According to r2SCAN ΔSCF on r2SCAN+rVV10 geometries, a C atom (bonded to 2 H and 2 C; one of 2 alike) of intact adsorbed Ru(EtCp)2 on clean (0001)-oriented α-Al2O3 surface (coverage 0.73 per nm²) (remark: its lab check passed, but had no case like this) has a C 1s BE (vs. E_vac of the adsorbate-free surface, one-point calibration to experiment) of 290.42 eV.

At the r2SCAN meta-GGA level, N at the Σ5 symmetric tilt grain boundary with [001] tilt axis and (210) GB plane in bcc W (one solute atom per 0.90 nm²) (remark: only its sign was checked against measurements) shows a change in ideal work of separation per segregant atom, Rice-Wang thermodynamic model, segregant remaining at its as-fractured site (negative if embrittling) of -0.88 eV and a change in the Griffith work of interfacial separation due to the solute (solute left at the site where cleavage finds it) of -0.16 J/m².

According to optB88-vdW//rev-vdW-DF2, the reaction 1/2 [CoCl2]2(g) + 3 Si2Cl6(g) → CoSi(s) + 5 SiCl4(g) (remark: this method missed its lab check, putting depositions too far uphill) has a reaction energy (electronic) of -3.24 eV, a free energy of reaction, ΔGr, at 200 °C and a partial pressure of 1 bar for each gas of -3.80 eV, a free energy of reaction, ΔGr, at 300 °C and a partial pressure of 1 bar for each gas of -3.89 eV and a free energy of reaction, ΔGr, at 400 °C and a partial pressure of 1 bar for each gas of -3.98 eV.

According to r2SCAN+rVV10, the reaction H2 → H* + H* (dissociative adsorption) on bare amorphous InGaZnO4 (1.16 nm² cell) (remark: not checked against measurements; one patch of a glass that a learned potential made) has an adsorption energy prior to reaction (negative values indicate binding) of -0.24 eV and a reaction energy (from the separated reactants to the product, at the best site found) of -1.02 eV.

At the transition-state theory on r2SCAN+rVV10 level, the reaction Mo(cht)(CO)3 → Mo(cht)(CO)2* + CO* (Mo(cht)(CO)3 = tricarbonyl(cycloheptatriene)molybdenum) at a full inhibitor layer of acetylacetone (enol) (bound by Hacac → C5H7O2* + ½ H2; 3.3 per nm²), less one molecule per cell, on bare Mo(110) slab (1.54 nm² cell, gas at 10 Pa) (remark: not checked against measurements; a higher saddle may lie on the way; no saddle was found; the products lie above the transition state; with estimated vibrations) shows a log10 of the forward turnover frequency in s⁻¹ at 250 °C, neglecting the reverse reaction of 4.1.

At the HSE06 hybrid DFT level, Mg on Ga's site in wurtzite GaN [P63mc] shows a nearest-neighbor Mg-N distance (charge state 0) of 2.03 Å and an off-centre displacement of the Mg atom at charge 0 of 0.01 Å.

At the LDA on r2SCAN+rVV10 geometries level, a 180° domain wall on the (100) plane of Pca2_1 Hf0.5Zr0.5O2 (with the tetragonal pattern kept and the polar layers in register, cations ordered in planes that alternate along c) (remark: not checked against measurements; the cell's two walls differ) shows a domain wall energy of 243.1 mJ/m² and a domain-wall propagation barrier for one step of the whole wall, O crossing the cation plane of 890.7 mJ/m².

At the ωB97X-D3(BJ) level, the transition state of the gas-phase oxidative addition MoCp2 + SiH4 → MoH(SiH3)Cp2 (triplet path) shows an imaginary frequency magnitude of 194 cm^-1, a net Hirshfeld charge on the first reactant moiety of 0.22 e and an integrated spin density on the atoms of reactant 1 of 1.84.

At the harmonic transition-state theory on RPBE//rev-vdW-DF2 level, the dissociation of adsorbed CH3CHCH into adsorbed CH2CHCH and H on the Co/Si-terminated CoSi2(110) surface shows a log10 k_fwd (s⁻¹) at 200 °C of 2.1, a log10 k_fwd (s⁻¹) at 300 °C of 3.9, a log10 k_fwd (s⁻¹) at 400 °C of 5.2 and a lg(k_rev/s⁻¹) at 300 °C, site-normalised, unit coverages of 6.1.

At the optB88-vdW//rev-vdW-DF2 level, an adlayer of NO on Ir(111) (1.03 nm² cell) shows a ΔE_ads per adsorbate (mean, 1.0 nm^-2, negative = exothermic) of -2.15 eV, a ΔE_ads per adsorbate (mean, 3.9 nm^-2, negative = exothermic) of -2.08 eV, a ΔE_ads per adsorbate (mean, 5.8 nm^-2, negative = exothermic) of -2.07 eV, a ΔE_ads per adsorbate (mean, 7.8 nm^-2, negative = exothermic) of -2.05 eV, a ΔE_ads per adsorbate (mean, 9.7 nm^-2, negative = exothermic) of -2.02 eV and a ΔE_ads per adsorbate (mean, 11.6 nm^-2, negative = exothermic) of -1.99 eV.

According to transition-state theory on ωB97M-V//r2SCAN+rVV10, tricarbonyl(2,3-dimethylbutadiene)ruthenium adsorbed on a full inhibitor layer of butylphosphonic acid (bound by BuPO3H2 + OH* → PC4H10O3* + H2O; 3.4 per nm²), less one molecule per cell, on amorphous SiO2 with 4.1×10¹⁴ OH/cm² (1.45 nm² cell, gas at 10 Pa) (remark: not checked against measurements; one patch of a glass that a learned potential made; the slab has a lower form; with estimated vibrations) has a log10(θ) at adsorption-desorption equilibrium for the intact molecule, 250 °C, reactions ignored of -6.4.

According to ωB97M-V/SMD//B3LYP-D4, the intermediate in the aqueous cleavage of the Si-H bond of SiH(GeH3)2-H (a cluster model of SiGe) by F⁻ (3 further explicit waters, etchant at 1 mol/L, associative path; at this point: adduct) has a Wiberg bond order (WBO) of the silicon–hydrogen bond to the leaving group of 0.91, an IAO net charge q(Si) of the central atom of 0.57 e, a charge of the departing H atom in the intrinsic atomic orbital basis of -0.16 e and a Si–F Wiberg index for the newly created bond of 0.28.

At the DFT-LDA level, a rutile TiO2 supercell (8 formula units) containing 1 interstitial Li plus 1 La substituting for Ti (lowest arrangement found, stress-free, space group P1, the ideal rutile cell's axes a ≤ b, single domain at 0 K and fixed strain) (remark: the same calculation in r2SCAN+rVV10 missed its lab check; the rutile cell is partly reconstructed; the cell is polar, so this may be a frozen ferroelectric's response; undoped rutile TiO2 comes out much too soft) shows a c-axis relative permittivity between −1 and +1 MV/cm of 51.8, an induced polarization at 1 MV/cm in the stiffer direction along the c axis of 4.30 μC/cm2, an energy-storage density W at E = 1 MV/cm (E ∥ c, stiffer polarity) of 2.12 J/cm³, a polarization change ΔP from 0 to 1 MV/cm along the softer of the ±c directions of 4.69 μC/cm2 and an energy stored per unit volume at 1 MV/cm with the field along c in the more easily polarised sense of 2.38 J/cm³.

According to DFT (PBEsol), polar orthorhombic (Pca21) HfO2 with Si on 6.25% of the cation sites, with the dopants filling adjacent cation planes in turn, normal to the polar phase's b axis (stress-free, Hf30Si2O64 cell, single domain, axis 1 the long one and 3 along the polarization as counted from fluorite) (remark: not checked against measurements; linear only in small strains) has a stiffness matrix element C44 of 79 GPa, a stiffness matrix element C55 of 58 GPa and a stiffness matrix element C66 of 106 GPa.

According to rev-vdW-DF2//r2SCAN+rVV10, the reaction O-MoO2Cl* + H2O → O-MoO2(OH)* + HCl (co-reactant's ligand exchange; following O-H* + MoO2Cl2 → O-MoO2Cl* + HCl; the grafted Mo is bonded to two O of the surface) on hydroxylated m-HfO2(-111) with 2.3 terminal and 2.3 bridging OH groups per nm² (1.31 nm² cell) (remark: r2SCAN+rVV10 missed its lab check on barriers; a higher saddle may lie on the way; the barrier may be largely the molecule's release from another site) has a surface reaction barrier from the adsorbed reactant, E_act of 1.65 eV, a transition state energy with respect to the isolated reactants of 0.37 eV and a reverse barrier from the adsorbed products of 0.33 eV.

At the transition-state theory on HSE06-D3(BJ)//r2SCAN+rVV10 level, the reaction O-H* + Ru(PhEt)(Et-chd) → O-Ru(PhEt)(Et-chd·H)* (Ru(PhEt)(Et-chd) = (1-ethyl-1,4-cyclohexadiene)(ethylbenzene)ruthenium) on OH-covered Cu2O(100) (5.6 bridging OH per nm²), a model for native Cu oxide (1.43 nm² cell, gas at 10 Pa) (remark: r2SCAN+rVV10 missed its lab check on sticking probabilities; a lower path may exist; crowded by its periodic images) shows an Arrhenius activation energy of the reaction from the adsorbed state at 250 °C of 2.01 eV, a log10 k_fwd (k_fwd in s⁻¹, adsorbed reactant) at 250 °C of -6.8 and a log10 of the forward turnover frequency in s⁻¹ at 250 °C, neglecting the reverse reaction of -9.4.